First-principles data

Task: estimate the r2SCAN result for SrAuAl4Ge2 (R-3m, no. 166) (remark: metallic, and in good metals electrons carry most of the heat).
Answer: Pugh's ratio B/G 1.63, longitudinal elastic wave velocity (vl) 5.06 km s⁻¹, transverse wave speed cT 2.94 km s⁻¹, Debye-averaged speed of sound 3.26 km s⁻¹, T_Debye 351 K and theoretical minimum κL 0.79 W/(m K)

Task: estimate the r2SCAN result for La4AuSn (P2_1/m, no. 11).
Answer: volume magnetization μ0M 0.006 T and degree of spin polarisation at the Fermi energy 4 %

Q: What does r²SCAN+rVV10 give for LaAuOSe (P2_1, no. 4)?
A: The electron density-of-states effective mass is 1.4 m0, the CB effective density of states at 300 K is 4.1e+19 cm⁻³, the spacing of the two lowest CBs is 0.04 eV, the hole effective mass is 1.2 m0, the hole DOS effective mass is 2.7 m0 and the NV (300 K) is 1.1e+20 cm⁻³.

Q: What does r²SCAN shifted to the HSE06 gap give for pyrochlore lanthanum dititanate?
A: The direct absorption onset at α = 10 μm⁻¹ is 4.66 eV, the α_dir(589 nm) is 0.00 per μm and the ideal solar cell efficiency η (thickness L = 0.5 μm, direct absorption) is 0.0 %.

Q: What does r2SCAN give for CsGaH4 (P4_2/nmc, no. 137)?
A: The hull distance is 0.0 meV atom⁻¹, the cohesive energy per atom is 2.42 eV/atom and the ρ is 2.84 g/cm3.

Task: estimate the r²SCAN+rVV10 result for Rb5CoO2Se (P4/mmm, no. 123).
Answer: TN 7.0 K, MFA critical temperature Tc 14 K, θCW -22 K, magnon bandwidth W 3.7 meV, maximum magnon velocity v_max 2.1 km s⁻¹ and minimum spin-wave velocity 0.90 km s⁻¹

Q: What does r2SCAN give for NbMoB3 (Cmcm)?
A: The mean Bader charge on niobium atoms is 1.45 e, the mean Bader charge on molybdenum atoms is 0.75 e and the mean Bader charge on boron atoms is -0.73 e.

Task: estimate the r2SCAN result for Ti3Ge (Cmcm, no. 63).
Answer: volume 16.0 Å3/atom

Task: estimate the r2SCAN result for Li3Sc3USe8 (R-3m, no. 166).
Answer: mean Bader charge on lithium atoms 0.91 e, mean Bader charge on scandium atoms 1.81 e, mean Bader charge on uranium atoms 1.96 e and mean Bader charge on selenium atoms -1.26 e

Task: estimate the r2SCAN result for Ni2TiGe (P6_3/mmc, no. 194).
Answer: shortest Ni–Ge distance 2.37 Å and shortest Ni–Ti distance 2.58 Å

Task: estimate the r2SCAN result for Y2Rh3Ir (R-3m, no. 166).
Answer: ε2^inter(0.5 eV) 83, ε2^inter(0.75 eV) 71, ε2^inter(1 eV) 58, ε2^inter(1.25 eV) 52, ε2^inter(1.5 eV) 48 and ε2^inter(2 eV) 29

Q: What does r2SCAN give for FeSi2 (iron disilicide) (C2/m, no. 12)?
A: The Vzz(Fe) is -6.68 ×10²¹ V/m² and the ηQ(Fe) is 0.65.

Task: estimate the r²SCAN+U result for Rb2NpCl4F2 (C2/m, no. 12).
Answer: formation energy per atom -2.70 eV/atom

Q: What does r2SCAN give for perovskite YRuO3?
A: The Vzz(Y) is -8.54 ×10²¹ V/m², the ηQ(Y) is 0.16, the Vzz(Ru) is -11.9 ×10²¹ V/m², the ηQ(Ru) is 0.64, the size of the Ru NMR quadrupolar coupling CQ is 133 MHz and the max. NQR freq. (Ru) is 37.3 MHz.

Task: estimate the r2SCAN result for Ba6CuIn2N (C2/m).
Answer: average Bader volume per Ba atom 33.6 Å^3, average Bader volume per Cu atom 33.4 Å^3, average Bader volume per In atom 68.2 Å^3 and average Bader volume per N atom 19.5 Å^3

Q: What does r²SCAN+rVV10 give for AlSe (aluminium monoselenide) (P6_3/mmc, no. 194)?
A: The 11 component of the elastic stiffness tensor in Voigt notation is 99.9 GPa, the 12 component of the elastic stiffness tensor in Voigt notation is 27.0 GPa, the 13 component of the elastic stiffness tensor in Voigt notation is 8.9 GPa, the 33 component of the elastic stiffness tensor in Voigt notation is 33.7 GPa and the 44 component of the elastic stiffness tensor in Voigt notation is 7.9 GPa.

Q: What does r2SCAN give for YMgSn (P-62m, no. 189)?
A: The average Bader volume per Y atom is 19.2 Å^3, the average Bader volume per Mg atom is 8.2 Å^3 and the average Bader volume per Sn atom is 49.0 Å^3.

Q: What does r2SCAN give for MgGa2F6 (C2/c, no. 15)?
A: The Pugh's ratio B/G is 1.48, the longitudinal elastic wave velocity (vl) is 4.09 km s⁻¹, the transverse wave speed cT is 2.44 km s⁻¹, the Debye-averaged speed of sound is 2.70 km s⁻¹, the T_Debye is 327 K and the theoretical minimum κL is 0.83 W/(m K).

Q: What does HSE06 give for Fe2Si3 (P-4c2)?
A: The calculated smallest direct band-gap energy Eg,dir is 1.16 eV.

Q: What does r²SCAN+U give for LaCrSbO6 (Cc, no. 9)?
A: The mean Bader charge on lanthanum atoms is 2.31 e, the mean Bader charge on chromium atoms is 2.10 e, the mean Bader charge on antimony atoms is 3.05 e and the mean Bader charge on oxygen atoms is -1.24 e.

Task: estimate the r2SCAN result for Sc4AgIn (C2/m).
Answer: volume magnetization μ0M 0.32 T and degree of spin polarisation at the Fermi energy -7 %

Task: estimate the r²SCAN+U result for PuVF6 (P-1, no. 2).
Answer: me* 15.00 m0

Q: What does r2SCAN give for CuNi3Se8 (C2/m, no. 12)?
A: The Cu 3d electron count per atom (filled states) is 9.5, the occupied Cu 3d band centre relative to EF is -3.58 eV, the Ni 3d electron count per atom (filled states) is 8.6, the occupied Ni 3d band centre relative to EF is -2.77 eV, the Se 4p electron count per atom (filled states) is 4.3 and the occupied Se 4p band centre relative to EF is -3.70 eV.

Task: estimate the r²SCAN+rVV10 result for Tl4PaU3S12 (Im-3m, no. 229).
Answer: mean Bader charge on thallium atoms 0.72 e, mean Bader charge on protactinium atoms 2.34 e, mean Bader charge on uranium atoms 2.17 e and mean Bader charge on sulfur atoms -0.98 e